[an optimally tuned hybrid (PBE-based, with a spin-orbit correction)] LiO₃Sb (#148): calculated excess of the least direct gap over the band gap, by the optimally tuned hybrid = 0.16 eV
[DFT (r2SCAN)] AsFeNY (#63): calculated band gap = 0.00 eV